First-principles data

* trigonal La$_6$Co$_2$Pd in P$\bar{3}$1c: AM05 (remark: doubtful: it includes the strain energy of another functional's geometry) E$_{rel}$ (reference: P$\bar{3}$1m ordering, 67% unlike pairs) -1.600 meV/atom
* Ca2PbCl6 in P-31m, P-31m order with 33% unlike pairs: PET-OMAD-S+D3(BJ) (machine-learned potential) E$_{rel}$ (reference: P$\bar{3}$1m ordering, 67% unlike pairs) 3.321 meV/atom
* HfZr2Se6 in P-31c: optB86b-vdW (remark: doubtful: it includes the strain energy of another functional's geometry) E$_{rel}$ (reference: P$\bar{3}$1m ordering, 67% unlike pairs) 0.002 meV/atom
* trigonal TaTi$_2$O$_6$ in P$\bar{3}$1m, P-31m order with 33% unlike pairs: PBEsol (remark: doubtful) E$_{rel}$ (reference: P$\bar{3}$1m ordering, 67% unlike pairs) 72.73 meV/atom
* trigonal Hf$_6$C$_2$B in P$\bar{3}$1m, P-31m order with 33% unlike pairs: SevenNet-0 (machine-learned potential) E$_{rel}$ (reference: P$\bar{3}$1m ordering, 67% unlike pairs) 0.552 meV/atom
* trigonal Li$_2$WF$_6$ in P312: PET-MAD-S 1.6 (machine-learned potential) (remark: doubtful: it relaxed to a cell whose proportions differ from the given one's by over 8%) E$_{rel}$ (reference: P$\bar{3}$1m ordering, 67% unlike pairs) 48.10 meV/atom
* trigonal Mn$_2$GeBr$_6$ in P$\bar{3}$1c: MACE-MPA-0 (machine-learned potential) (remark: doubtful: it includes the strain energy of another functional's geometry) E$_{rel}$ (reference: P$\bar{3}$1m ordering, 67% unlike pairs) 1.558 meV/atom
* Li2TeCl6 in P-31c: PBEsol+D3 (remark: doubtful: it includes the strain energy of another functional's geometry) E$_{rel}$ (reference: P$\bar{3}$1m ordering, 67% unlike pairs) -1.166 meV/atom
* Pt2PdSe6 in P-31m, P-31m order with 33% unlike pairs: MACE-MPA-0 (machine-learned potential) (remark: doubtful: it includes the strain energy of another functional's geometry) E$_{rel}$ (reference: P$\bar{3}$1m ordering, 67% unlike pairs) 3.790 meV/atom
* trigonal TiSn$_2$O$_6$ in P$\bar{3}$1c: MN15 (remark: doubtful: it includes the strain energy of another functional's geometry) E$_{rel}$ (reference: P$\bar{3}$1m ordering, 67% unlike pairs) -58.82 meV/atom
* trigonal FeSb$_2$O$_6$ in P$\bar{3}$1m, P-31m order with 33% unlike pairs: MACE-MPA-0 (machine-learned potential) E$_{rel}$ (reference: P$\bar{3}$1m ordering, 67% unlike pairs) 88.91 meV/atom
* Pd2AuTe6 in P-31m, trigonal, P-31m ordering, 33% unlike pairs: r2SCAN+SOC (remark: doubtful: it includes the strain energy of another functional's geometry) E$_{rel}$ (reference: P$\bar{3}$1m ordering, 67% unlike pairs) 5.954 meV/atom
* trigonal Zr$_2$TiS$_6$ in P$\bar{3}$1m, P-31m order with 33% unlike pairs: MACE-MPA-0 (machine-learned potential) (remark: doubtful: it includes the strain energy of another functional's geometry) E$_{rel}$ (reference: P$\bar{3}$1m ordering, 67% unlike pairs) 2.253 meV/atom